Computed values

adsorbate-free Rh(111), Cl atom (in Cl4W; bonded to W) of the adsorbed product of the step WCl5 → WCl4* + Cl*, at a coverage of 1.01/nm² / r2SCAN+rVV10 (remark: the product may have lower forms) / chlorine–tungsten bond length: 2.29 Å / z − z(top heavy atom of the adsorbate-free surface): 3.6 Å